DFT results

Crystal; Symmetry; System; Method; Result
SrAg8Al4; I4/mmm; (310) facet; r2SCAN meta-GGA; E_surf 1.1 J m-2
Y5Si2Sb2; Cmce; -; r2SCAN meta-GGA; "spin polarization of the current (negative for minority spin) 0.00 %; smallest principal value of the plasma frequency tensor 1.43 eV; largest principal value of the plasma frequency tensor 2.20 eV; ρλ 33.8 10⁻¹⁶ Ω m²; ρλ figure of merit along the optimum axis 28.8 10⁻¹⁶ Ω m²; highest ρλ among the transport axes 50.3 10⁻¹⁶ Ω m²"
Heusler Co2TaAl; -; -; G₀W₀@PBEsol; "G0W0/PBEsol hot-electron lifetime at 2 eV 6.3 fs; PBEsol+G₀W₀ inelastic mean free path (IMFP) of 2 eV electrons 2.1 nm; PBEsol+G₀W₀ inelastic mean free path (IMFP) of 5 eV electrons 1.3 nm; PBEsol+G0W0 quasiparticle lifetime of holes 2 eV below the Fermi level 6.1 fs; hole inelastic mean free path at 2 eV (G0W0 on top of PBEsol) 1.1 nm; ratio of majority-spin to minority-spin electron inelastic mean free paths at 2 eV (G0W0 on PBEsol) 1.74"
NaCl-type thorium monoselenide; -; (100) facet; r2SCAN meta-GGA; work function 2.4 eV